Simulation summary

- Ru (0001), bare, inhibitor layer of phenol (bound by phenol → C6H5O* + ½ H2), 1.57 nm² cell, 0.6 molecules per nm²: r2SCAN+rVV10 ⟨d(O–Ru)⟩ for bonds to the surface 2.09 Å, ⟨d(C–Ru)⟩ for bonds to the surface 2.29 Å, average Bader charge on each molecule's largest adsorbed fragment -0.70 e, shift in the slab cell's dipole moment on inhibitor coverage, relative to the uninhibited surface (positive end towards vacuum counted as positive) 0.43 e Å
- disordered RuO2 layer on Ru(0001), with 3.8 OH per nm² (a model of ruthenium's native oxide), inhibitor layer of acetic acid (bound by AcOH + OH* → C2H3O2* + H2O), 1.57 nm² cell, 0.6 molecules per nm²: r2SCAN+rVV10 (remark: one patch of a glass that a learned potential made; sensitive to the site) ⟨d(O–Ru)⟩ for bonds to the surface 2.06 Å, average Bader charge on each molecule's largest adsorbed fragment -0.48 e, shift in the slab cell's dipole moment on inhibitor coverage, relative to the uninhibited surface (positive end towards vacuum counted as positive) 0.24 e Å